Calculated properties

Formula  Space group  System  Functional  Néel temperature in the mean-field approximation (linear response) [K]
BrIMn  P2221  transition: Néel  r²SCAN linear response, mean field  260